DFT results

formula & symmetry & case & theory & result \\
\hline
tetragonal Hg$_{2}$Zn$_{5}$S$_{7}$ & I$\bar{4}$m2 & - & Stillinger-Weber (force field) & stiffness matrix element C44 21.97 GPa; ν$_{VRH}$ 0.369; polycrystalline P-wave velocity 4.432 km s⁻¹; speed of sound (shear waves, polycrystal) 2.021 km s⁻¹; θ$_{D}$^el 244.9 K \\
tetragonal MgZr$_{2}$Mo & P4/mmm & +0.75% uniaxial strain along [001] & r2SCAN+rVV10 & V/N 20.5 Å³ per atom \\